Computed values

formula  space group  case  method  remark  result  experiment
InGaP2  R3m  Cd substituting for In (site 2 of 2), under -1% of biaxial strain in the (0001) plane ({111} on the underlying cubic axes), 1 in 8  PBE  -  cell parameter a 4.012 Å; c-axis length 40.18 Å; average distance from the impurity site to the 4 nearest atoms 2.534 Å; volume change per atom 0.341 %  -
CsOs2O6  I41/amd  Cl substituting for O, 1 in 24  r2SCAN  -  cell parameter a 7.213 Å; c-axis length 10.30 Å; average distance from the impurity site to the 2 nearest atoms 2.438 Å; volume change per atom 2.446 %  -
Heusler AlMn2V  Fm-3m, No. 225  -  PBEsol  doubtful  cell parameter a 5.740 Å  a = 5.897 Å (L2_1 Heusler, polycrystal, 298 K, annealed, X-ray diffraction)
ScSbSeTe2  -  substitutional Pb impurity at the Sb site (PbSb) in a sheet, sublattice concentration 1/7  r2SCAN  -  cell parameter a 4.129 Å; out-of-plane distance between the outermost atoms 7.136 Å; average distance from the impurity site to the 3 nearest atoms 3.019 Å; areal strain based on area per atom -0.817 %  -
InBi  F-43m  -  PBEsol  -  cell parameter a 6.702 Å; D_calc 7.144 g/cc; average nearest-neighbor distance 2.902 Å; closest atom–atom distance 2.902 Å  -
tetragonal PbSiGe2  P-4m2, No. 115  -  PBEsol  -  cell parameter a 4.152 Å; c-axis length 6.004 Å  -
AlTi2C MAX phase  P63/mmc, No. 194  -  PBE  -  cell parameter a 3.066 Å; c-axis length 13.74 Å  a = 3.04 Å (Cr2AlC type)
ReO3-type aluminum fluoride  -  substitutional Zn impurity at the Al site (ZnAl), 11.1% Zn substitution  PBEsol  -  cell parameter a 3.645 Å; average distance from the impurity site to the 6 nearest atoms 1.934 Å; volume change per atom 2.597 %  -
MgCu2ZrC2  P4/mmm  -  PBE  -  cell parameter a 4.634 Å; c-axis length 3.778 Å  -
monoclinic Al5GaN6  Cm, No. 8  -  PBE  -  cell parameter a 11.49 Å; unit-cell parameter b 3.143 Å; c-axis length 7.432 Å  -
orthorhombic barium zirconate (BaZrO3)  Cmmm, No. 65  with +0.8% equibiaxial strain applied parallel to (110)  PBE  -  cell parameter a 5.948 Å; unit-cell parameter b 6.027 Å; c-axis length 4.262 Å  -
PbGeO4  Cmmm  -  PBE  -  cell parameter a 6.706 Å; unit-cell parameter b 6.851 Å; c-axis length 3.178 Å  -
W2MoSi6  C222  -  PBEsol  -  cell parameter a 4.576 Å; unit-cell parameter b 7.933 Å; c-axis length 6.593 Å  -
Nb2N  P-3m1  Ti substituting for Nb, 1 in 18  PBE  -  cell parameter a 3.128 Å; c-axis length 4.847 Å; average distance from the impurity site to the 3 nearest atoms 2.110 Å; volume change per atom -0.476 %  -
rhombohedral ordered MgSn0.5Si0.5O3  R3, No. 146  -  r2SCAN  -  cell parameter a 5.029 Å; c-axis length 13.63 Å  -
AuAg  -  (11-20) film, about 9 Å thick ({110} on the underlying cubic axes)  PBEsol  -  cell parameter a 4.959 Å; unit-cell parameter b 4.990 Å; average nearest-neighbor distance 2.793 Å; out-of-plane distance between the outermost atoms 7.135 Å  -